{"compound": "Sb3In2GaSe6Te3", "system": "ultrathin sheet", "method": "HSE06", "remark": "doubtful: it includes the strain energy of another functional's geometry", "E_mix (reference: SbGaSe2Te and SbInSe2Te sheets of the same type) [meV per atom]": -2.106}